Calculations on LaPtSi in P63/mmc with PBEsol with the coupling to phonons yield a γ of 14.08 mJ/(mol K²).

With PBEsol with the coupling to phonons, we obtain for Na2B3C3 in P-62m a γ of 8.97 mJ/(mol K²).

With PBEsol with the coupling to phonons, we obtain for V6TcSi in Pm-3 a γ of 21.31 mJ/(mol K²).

Calculations on SrAuBi in P6$_3$mc, No. 186 with PBEsol with the coupling to phonons yield a γ of 0.33 mJ/(mol K²).

With PBEsol with the coupling to phonons, we obtain for PaTaC$_2$ in R$\bar{3}$m, No. 166 a γ of 4.97 mJ/(mol K²).

With PBEsol with the coupling to phonons, we obtain for Rh3CdIn2 in P-3m1 a γ of 2.47 mJ/(mol K²).

Calculations on LaTh$_2$ in R$\bar{3}$m, No. 166 with PBEsol with the coupling to phonons yield a γ of 15.04 mJ/(mol K²).

Calculations on BiTa$_2$S$_4$ in R$\bar{3}$m, No. 166 with PBEsol with the coupling to phonons yield a γ of 11.41 mJ/(mol K²).

Calculations on Ca$_2$Ti$_2$P$_2$H in I4/mmm, No. 139 with PBEsol with the coupling to phonons yield a γ of 11.79 mJ/(mol K²).

With PBEsol with the coupling to phonons, we obtain for CaLa$_5$In$_2$ in I4/mmm, No. 139 a γ of 44.08 mJ/(mol K²).

Calculations on CaRhSi$_2$ in Cmcm, No. 63 with PBEsol with the coupling to phonons yield a γ of 7.21 mJ/(mol K²).

With PBEsol with the coupling to phonons, we obtain for titanium(III) oxyfluoride in P4/mmm, No. 123 a γ of 4.27 mJ/(mol K²).